First-principles data

HSE03 predicts that tetragonal intermetallic SrAgBi(001) surface [No. 129] (film thickness 7.5 Å) (remark: doubtful: the gap is so narrow that the bands may be crossed or inverted) has a calculated bandgap energy of 0.04 eV.

HSE12s gives ZrTaCSn [P-3m1] a calculated bandgap energy of 0.00 eV.

DFT (LDA) predicts that orthorhombic intermetallic RuCoAl(001) surface [No. 63] (film thickness 6.4 Å) has a calculated bandgap energy of 0.00 eV.

r²SCAN+D3(BJ) predicts that HfTe2Cl2 [C2/m] has a calculated bandgap energy of 0.00 eV.

r²SCAN+D3(BJ) predicts that a 2D form of trigonal tin oxide (SnO₂) [No. 164] (N = 3 layers) has a calculated bandgap energy of 2.86 eV. As measured, bulk SnO2 (rutile, P42/mnm) has a band gap of 3.7 eV.

DFT-HSE06 gives hexagonal intermetallic Ti₄GaSn(112̄0) surface [No. 187] (film thickness 9.2 Å) a calculated bandgap energy of 0.00 eV.

DFT-PBEsol predicts that the (10-10) surface of CaCu2Si [P63/mmc] (10.5 Å film) has a calculated bandgap energy of 0.00 eV.

DFT-r2SCAN gives trigonal strontium magnesium aluminum silicide (SrMgAl₂Si₂) [No. 164] a calculated bandgap energy of 0.00 eV.